Computed values

Task: estimate the HSE06 result for orthorhombic KZnScTe3 (space group Cmcm).
Answer: calculated bandgap energy 1.69 eV

Q: What does r²SCAN give for a (025)-oriented surface of orthorhombic DyHf4O2N4 (space group Cmcm)?
A: The surface formation energy is 1.45 J m-2.

Q: What does r²SCAN give for B_i in rhombohedral Fe7Pt6 (space group R-3m)?
A: The binding energy Eb of one inserted B atom is -0.30 eV, the relaxation volume Ω_rel of an interstitial boron atom is 11.1 Å^3 and the change in total magnetization of the cell upon insertion of one B atom is -0.55 μ_B.

Q: What does r²SCAN give for a (013)-oriented surface of monoclinic Lu2WO6 (space group P2/c)?
A: The ionization potential (IP) is 6.60 eV.

Q: What does r2SCAN+U give for Y2FeCrO6 (space group P21/c)?
A: The calculated direct gap Eg^dir is 2.40 eV and the calculated Eg^SOC is 2.33 eV.

Q: What does r2SCAN+rVV10 give for tetragonal LiAgIn2S4 (space group I-4)?
A: The magnetization M is 0.00 μB per atom.

Q: What does a hydrogen-like model (on r2SCAN+rVV10's band mass) give for interstitial Ag in MgHg2Te3 (space group Cc) (remark: a hydrogen-like estimate)?
A: The donor energy level below the bottom of the conduction band is 0.01 eV and the trap depth of the deepest defect level, relative to the nearest band edge is 0.01 eV.

Task: estimate the the study of a defect (r2SCAN, against HSE06's band edges) result for Sn_Te in tetragonal SrTe3O8 (space group P42/m).
Answer: defect formation energy at mid-gap under the most favorable growth conditions 1.58 eV

Q: What does r²SCAN give for the (10-14) surface of Ru4Ir3 (space group R-3m)?
A: The surface formation energy is 2.94 J m-2.

Q: What does r²SCAN give for trigonal Na2ZrN2 (space group P-3m1)?
A: The magnetization M is 0.00 μB per atom.

Task: estimate the r2SCAN+rVV10 result for the (010) surface of As4Se3 (space group Pnma).
Answer: surface formation energy 0.16 J m-2

Q: What does r²SCAN give for orthorhombic calcium ferrate(IV)?
A: The enthalpy of formation is -2.27 eV/atom.